1. amorphous HfO2 with 6.7 OH per nm², then modified (added HCl: 6.7 per nm²), recoil ejection of H3O from the surface, kick along the outward normal to the group H3O as a whole, which has no covalent bonds to the surface and whose O lies 0.41 Å below the highest atom, 1.19 nm² cell at 0 K, one trajectory after a recoil of 3.361 eV, the departing fragment being the kicked atoms with any ligands that hung on them, less any that have broken away: r2SCAN molecular dynamics (remark: may be off, as the trajectory didn't conserve energy well; a learned potential made the glass) greatest force pulling the departing fragment back 5.17 eV/Å, rise of the departing fragment at the greatest force 3.95 Å